Computed values

## amorphous InGaZnO4, O atom (neighbours Ga at 1.89 Å (which has 4 O), Ga at 1.90 Å (4 O), In at 2.28 Å (6 O)), defect-free, quenched sample 5
LAK ΔSCF on r2SCAN geometries results
remark: not checked against measurements; a learned potential made the glass
O 1s binding energy relative to the average for oxygen in the defect-free film: 0.22 eV